Simulation summary

[PBE] tetragonal sodium thioantimonate: highest zone-center phonon frequency with LO-TO splitting = 381 cm⁻¹
[r²SCAN-L] hexagonal close-packed magnesium (remark: the same as without the splitting, since it has no polar mode): highest zone-center phonon frequency with LO-TO splitting = 263 cm⁻¹
[PBE0] silicon: highest zone-center phonon frequency with LO-TO splitting = 531 cm⁻¹ [observed: zone-centre LO phonon 518 cm⁻¹ (300 K)]
[r²SCANh] calomel (mercury(I) chloride): highest zone-center phonon frequency with LO-TO splitting = 289 cm⁻¹
[PBEsol] indium phosphide: highest zone-center phonon frequency with LO-TO splitting = 331 cm⁻¹, longitudinal optical phonon frequency at the Γ point = 331 cm⁻¹ [observed: zone-centre LO phonon 351 cm⁻¹ (ZnS structure, infrared reflectivity oscillator fit)]
[revTPSS] rock-salt ytterbium telluride (remark: the same as without the splitting, since it is a metal in revTPSS): highest zone-center phonon frequency with LO-TO splitting = 128 cm⁻¹ [observed: zone-centre LO phonon 145 cm⁻¹ (IR)]
[revPBE] B1 strontium selenide: highest zone-center phonon frequency with LO-TO splitting = 189 cm⁻¹, longitudinal optical phonon frequency at the Γ point = 189 cm⁻¹ [observed: zone-centre LO phonon 201 cm⁻¹]
[PBE+D3] rock-salt CaSe (Fm-3m): highest zone-center phonon frequency with LO-TO splitting = 265 cm⁻¹, longitudinal optical phonon frequency at the Γ point = 265 cm⁻¹ [observed: zone-centre LO phonon 220 cm⁻¹]
[HSE06+D3] Al2W3O12 (Pbcn) (remark: D3 may have made this false): highest zone-center phonon frequency with LO-TO splitting = 1091 cm⁻¹
[LDA] α-copper gallium oxide: highest zone-center phonon frequency with LO-TO splitting = 763 cm⁻¹
[PBEsol] magnesium oxide: highest zone-center phonon frequency with LO-TO splitting = 692 cm⁻¹, longitudinal optical phonon frequency at the Γ point = 692 cm⁻¹ [observed: zone-centre LO phonon 720 cm⁻¹ (B1 (rock-salt), approximate, IR reflectance)]
[revPBE+D3] magnesium silicide (Fm-3m): highest zone-center phonon frequency with LO-TO splitting = 367 cm⁻¹, longitudinal optical phonon frequency at the Γ point = 367 cm⁻¹ [observed: zone-centre LO phonon 350 cm⁻¹ (300 K, free-carrier Drude term subtracted, dispersive Fourier reflection spectroscopy)]